Simulation summary

When LuB2 (P6/mmm) is measured, a = 3.246, c = 3.704 Å (hexagonal). Within r²SCAN+D4, AlB2-type LuB2 (P6/mmm) is found to have a lattice constant a of 3.222 Å and a lattice constant c of 3.674 Å.